DFT results

Crystal  Case  Theory  Remark  TS energy relative to separated reactants [eV]  Largest Ea from a path minimum [eV]
aminated monoclinic HfO2(001), with 3.8 bridging NH2 and 3.8 bridging OH per nm²  reaction O-H* + MoF6 → O-MoF5* + HF, 1.06 nm² cell  r2SCAN+rVV10  this method missed its lab check on barriers; a lower path may exist; the slab has a lower form  -0.65  0.96